Calculated properties

When Al1 N4 Sc2 Y1 [Cm, no. 8] is calculated with PET-OMat-S (machine-learned potential) (remark: without LO-TO splitting), the highest Γ-point phonon frequency is 630 1/cm.